When an O atom (bonded to 1 In and 2 Ga at 1.86 to 2.04 Å) in amorphous indium gallium oxide with an atomic In:Ga ratio of 1:5 (quenched, defect-free, sample ID 7) is calculated with LAK on r²SCAN geometries (remark: such values missed their lab check; a learned potential made the glass), the ¹⁷O NMR quadrupolar coupling parameter C_Q is 4.80 MHz.
We ran LAK on r²SCAN geometries on an O atom (bonded to 2 In and 1 Zn; 3.33 Å from the defect) at interstitial H (charge -1; as a hydroxyl; nearest metals In at 2.5 Å, In at 2.5 Å, Zn at 2.9 Å, In at 2.9 Å and Zn at 3.0 Å) in amorphous indium gallium zinc oxide with an atomic ratio of In:Ga:Zn = 2:1:3 (remark: such values missed their lab check; a learned potential made the glass; metals trap two of the electrons, and in HSE06 such forms are almost never as stable as charge +1; includes a lasting rearrangement of the glass) and found that its ¹⁷O NMR quadrupolar coupling parameter C_Q is 4.17 MHz.
When an O atom (bonded to 2 In and 1 Ga; to 3 In and 1 Ga without the defect; 2.83 Å from the defect) at an O vacancy holding one H (charge +1; as H on metal; the missing O was bonded to 1 In and 2 Ga; nearest metals In at 1.6 Å, Ga at 1.9 Å, Ga at 3.2 Å, In at 3.2 Å and Ga at 3.3 Å) in amorphous indium gallium oxide with an atomic In:Ga ratio of 2:1 is calculated with DFT-r2SCAN (remark: such values missed their lab check; a learned potential made the glass; includes a lasting rearrangement of the glass), the ¹⁷O NMR quadrupolar coupling parameter C_Q is 4.97 MHz and the asymmetry parameter η of the electric field gradient tensor is 0.16.
We ran HSE06 on r²SCAN geometries on an O atom (bonded to 3 Ga; 2.82 Å from the defect) at an O vacancy holding one H (charge +1; as H on metal; the missing O was bonded to 3 Ga; nearest metals Ga at 1.7 Å, Ga at 2.1 Å, Ga at 2.3 Å, Ga at 3.3 Å and Ga at 3.3 Å) in amorphous Ga2O3 (remark: such values missed their lab check; a learned potential made the glass) and found that its ¹⁷O NMR quadrupolar coupling parameter C_Q is 6.30 MHz.
When an O atom (bonded to 1 Ga and 2 Zn; 3.38 Å from the defect) at an O vacancy holding one H (charge +1; as H on metal; the missing O was bonded to 3 Ga; nearest metals Ga at 1.7 Å, Ga at 2.1 Å, Ga at 3.0 Å, Ga at 3.0 Å and Zn at 3.1 Å) in amorphous Ga-Zn oxide (Ga:Zn = 2:1) is calculated with DFT-r2SCAN (remark: such values missed their lab check; a learned potential made the glass), the ¹⁷O NMR quadrupolar coupling parameter C_Q is 5.46 MHz and the asymmetry parameter η of the electric field gradient tensor is 0.42.
When an O atom (bonded to 2 In and 2 Ga; 3.02 Å from the defect) at an O vacancy holding one H (charge +1; as H on metal; the missing O was bonded to 1 In, 2 Ga and 1 Zn; nearest metals Ga at 1.8 Å, In at 2.3 Å, Ga at 2.8 Å, Zn at 2.9 Å and Zn at 3.2 Å) in amorphous In-Ga-Zn oxide (In:Ga:Zn = 1:4:1) is calculated with HSE06 on r²SCAN geometries (remark: such values missed their lab check; a learned potential made the glass; the sign means little, as η is near 1), the ¹⁷O NMR quadrupolar coupling parameter C_Q is -1.76 MHz.
We ran LAK on r²SCAN geometries on an O atom (bonded to 3 Ga; 2.64 Å from the defect) at an O vacancy with one H 2.4 Å away (charge -1; as H on metal; the missing O was bonded to 2 Ga and 1 Zn; the metals nearest to the vacant site are Ga at 1.5 Å, Zn at 1.7 Å, Ga at 2.1 Å, Ga at 2.6 Å and Ga at 2.9 Å) in amorphous Ga-Zn oxide (Ga:Zn = 5:1) (remark: such values missed their lab check; a learned potential made the glass; metals trap two of the electrons) and found that its ¹⁷O NMR quadrupolar coupling parameter C_Q is 3.74 MHz.
We ran DFT-r2SCAN on an O atom (bonded to 1 In and 3 Zn; 2.93 Å from the defect) at an O vacancy holding one H (charge +1; as H on metal; the missing O was bonded to 1 In and 2 Zn; nearest metals Zn at 1.7 Å, Zn at 1.9 Å, In at 2.2 Å, Zn at 3.3 Å and Zn at 3.5 Å) in amorphous In-Zn oxide (In:Zn = 1:1) (remark: such values missed their lab check; a learned potential made the glass) and found that its ¹⁷O NMR quadrupolar coupling parameter C_Q is -2.04 MHz and its asymmetry parameter η of the electric field gradient tensor is 0.74.
We ran DFT-r2SCAN on an O atom (bonded to 1 In and 2 Ga; 3.49 Å from the defect) at an O vacancy (charge 0; the missing O was bonded to 1 In and 2 Ga; nearest metals In at 1.6 Å, Ga at 1.8 Å, Ga at 2.1 Å, In at 2.9 Å and In at 3.6 Å) in amorphous In-Ga-Zn oxide (In:Ga:Zn = 2:3:1) (remark: such values missed their lab check; a learned potential made the glass) and found that its ¹⁷O NMR quadrupolar coupling parameter C_Q is -3.37 MHz and its asymmetry parameter η of the electric field gradient tensor is 0.87.
When an O atom (bonded to 2 In and 1 Ga; 2.90 Å from the defect) at an O vacancy holding one H (charge +1; as H on metal; the missing O was bonded to 2 In and 1 Ga; nearest metals Ga at 1.7 Å, In at 2.1 Å, In at 2.3 Å, Ga at 3.4 Å and Ga at 3.5 Å) in amorphous indium gallium oxide with an atomic In:Ga ratio of 1:2 is calculated with LAK on r²SCAN geometries (remark: such values missed their lab check; a learned potential made the glass), the ¹⁷O NMR quadrupolar coupling parameter C_Q is 4.30 MHz.
When an O atom (bonded to 1 In and 3 Zn; 3.09 Å from the defect) at two interstitial H from a split H2 (charge 0; as one H on metal and a hydroxyl; the metals nearest to either H are Zn at 1.7 Å, Zn at 1.7 Å, Zn at 2.3 Å, Zn at 2.4 Å and Zn at 2.6 Å) in amorphous In-Zn oxide (In:Zn = 1:5) is calculated with DFT-r2SCAN (remark: such values missed their lab check; a learned potential made the glass), the ¹⁷O NMR quadrupolar coupling parameter C_Q is 4.48 MHz and the asymmetry parameter η of the electric field gradient tensor is 0.59.
When an O atom (bonded to 3 In and 1 Ga; 3.94 Å from the defect) at an O vacancy (charge +2; the missing O was bonded to 3 In and 1 Ga; nearest metals In at 2.0 Å, In at 2.1 Å, Ga at 2.3 Å, In at 2.5 Å and Ga at 3.3 Å) in amorphous indium gallium oxide with an atomic In:Ga ratio of 1:1 is calculated with LAK on r²SCAN geometries (remark: such values missed their lab check; a learned potential made the glass), the ¹⁷O NMR quadrupolar coupling parameter C_Q is -2.46 MHz.